1. C6H11NO2 in Pna21, at 6 GPa: rVV10 atomic volume 7 Å³ per atom
2. AuCu2GaS4 in P1, #1: PET-OMAD-S (machine-learned potential) polycrystalline shear wave velocity 1.752 km/s, Debye temperature ΘD from the average sound velocity 222.8 K
3. C12H12Br12 in P-1: optPBE-vdW (remark: doubtful: it includes the strain energy of another functional's geometry) heat of formation -0.1 eV atom⁻¹
4. ScHf2Fe9 in R-3m, #166, -4.5% uniaxial strain along [0001]: PBEsol+DMFT max. long-lived d moment (PM state) 1.137 μB, largest instantaneous d-shell moment m_inst 2.043 μB, quasiparticle mass enhancement 1/Z 2.205
5. MgSn2Se3 in C2/m, #12, Immm order: HSE06 hybrid DFT atomic volume 25 Å³ per atom
6. AlTeF in P-1, #2: mTASK theoretical minimum vertical band gap 3.656 eV
7. LaZnSb in P6_3/mmc, #194: DFT-LDA (remark: doubtful: it includes the strain energy of another functional's geometry) heat of formation -0.7 eV atom⁻¹
8. Rh3Au in Cmmm, #65: r2SCAN meta-GGA density of states N(E) averaged over approximately EF ± 0.2 eV 1.596 states/eV per atom, Fermi-surface average of vF 3.255 10⁵ m/s